DFT results

| crystal | space group | method | avg. distance from Ru to its 12 NNs [Å] |
|---|---|---|---|
| RuOs3 | Imm2 | DFT-PBE | 2.716 |